| Formula | Space group | Method | Resistivity due to phonon scattering at 300 K, calculated with spin-orbit interaction [μΩ·cm] | Electron λ_mfp (300 K, with SOC) [nm] |
|---|---|---|---|---|
| LuScRh2 | Fm-3m | phonons alone in PBEsol, at 300 K, with spin-orbit coupling | 4.01 | 41.6 |